Cs2Ag4BrCl5 in Amm2
functional: r2SCAN
average volume per atom: 31.4 Å3/atom

Ni5FeB4 in C2/m
functional: PBEsol
average volume per atom: 8.4 Å3/atom

PtSnSSe3 in Cm
functional: vdW-DF2
average volume per atom: 26.7 Å3/atom

Co2MoTi3 in Cmmm
functional: PBEsol
average volume per atom: 13.5 Å3/atom

Pd2Pt2Co in I4/mmm
functional: EAM (force field)
average volume per atom: 14.0 Å3/atom

Sb3As5Te6 in Pm
functional: HSE06
average volume per atom: 28.5 Å3/atom

Pt2HfS6 in R-3
functional: PET-OMAD-S+D3(BJ) (machine-learned potential)
remark: doubtful: it relaxed to a cell whose proportions differ from the given one's by over 8%
average volume per atom: 17.9 Å3/atom

ordered Cs0.25K0.75Au in Im-3m
functional: r2SCAN
average volume per atom: 32.9 Å3/atom

Ga2BN3 in Imm2
functional: PBEsol
average volume per atom: 9.3 Å3/atom

InAuSb in F-43m
functional: r2SCAN
average volume per atom: 25.3 Å3/atom

NiY2N2 in I4/mmm
functional: r2SCAN
average volume per atom: 14.3 Å3/atom

VMg4O5 in I4/m
functional: r²SCAN+D3(BJ)-ATM
remark: not the ground state
average volume per atom: 9.4 Å3/atom

CrSrBaO4 in P2_1/m
functional: HSE06
average volume per atom: 17.1 Å3/atom

Ga3Pd2Ca3Ge in P-62m
functional: PBEsol
average volume per atom: 20.0 Å3/atom

RhNb4Ti4 in I4/mmm
functional: r²SCAN+D3(BJ)
average volume per atom: 16.5 Å3/atom

Ti3Zr3SiAs2 in P-62m
functional: PBEsol
average volume per atom: 17.2 Å3/atom

CuIrMg3 in Cmcm
functional: r2SCAN
average volume per atom: 16.2 Å3/atom

ZnCo2ScGe2 in P-3m1
functional: PBEsol
average volume per atom: 14.0 Å3/atom

NiRh2Ti in P4/mmm
functional: r2SCAN
average volume per atom: 13.2 Å3/atom

SnHf3Cd4O12 in P-1
functional: r2SCAN
average volume per atom: 12.3 Å3/atom

Ba2Hf3O8 in C2/m
functional: MACE-MPA-0 (machine-learned potential)
average volume per atom: 16.7 Å3/atom

MnFe3Au8Zn4 in Pm-3m
functional: MACE-MPA-0 (machine-learned potential)
average volume per atom: 15.9 Å3/atom

Sr2Ag2ZrSe5 in C2/m
functional: HSE06
average volume per atom: 25.4 Å3/atom

Ga2Ti2Y2B in C2/m
functional: PBEsol
average volume per atom: 19.4 Å3/atom

IrB3 in P-6m2
functional: r²SCAN+D3(BJ)+SOC
average volume per atom: 8.4 Å3/atom

Ag3Pt in C2/m
functional: r2SCAN
average volume per atom: 16.6 Å3/atom

AlAu2La2 in P4/mbm
functional: PBEsol
average volume per atom: 24.8 Å3/atom

Ba2Mn2Al5In in I4/mmm
functional: PBEsol
average volume per atom: 21.8 Å3/atom

Hg5ZnNi8Ge2 in Amm2
functional: PET-OMat-S (machine-learned potential)
average volume per atom: 14.7 Å3/atom

Ni5Pt2Co2 in C2/m
functional: EAM (force field)
average volume per atom: 11.5 Å3/atom

SrZnIn2Sn in I4mm
functional: PBEsol
average volume per atom: 25.9 Å3/atom

CoLa2 in R-3m
functional: PBEsol
average volume per atom: 27.6 Å3/atom